| compound | symmetry | system | theory | remark | magnetic moment [μB per atom] | experiment |
|---|---|---|---|---|---|---|
| Ni | #225 | moments aligned ferromagnetically | PW91 | - | 0.61 | Ni (Fm-3m): saturation moment per atom = 0.6 μB (bulk value) |
| C15 Fe₂Zr | - | - | PBEsol | - | 0.98 | saturation moment per atom = 1.04 μB (cubic Laves, polycrystal, 4.2 K, saturation magnetization) |
| tantalum chromium carbide Ta₂CrC₃ | #71 | - | PBE | - | 0.37 | - |
| Fe2OF3 | Pmn21 | - | r2SCAN | not the ground state; doubtful | 1.50 | - |
| TiCrCo₄ intermetallic | #216 | -2.25% (001) biaxial strain | PBEsol | - | 1.05 | - |
| potassium chromium oxide K₂CrO₃ | #64 | - | r2SCAN | - | 0.00 | - |
| bismuth indium cobalt oxide Bi₂In₂Co₂O₉ | #55 | - | PBE+U | - | 0.00 | - |
| calcium vanadium sulfide CaVS₃ | #99 | moments aligned ferromagnetically | LDA | - | 0.20 | - |